First-principles data

crystal; symmetry; functional; CBM effective mass [m0]
sodium tripolyphosphate; C2/c; r2SCAN; 0.52
CrVO5; Pnma; r2SCAN+U; 3.90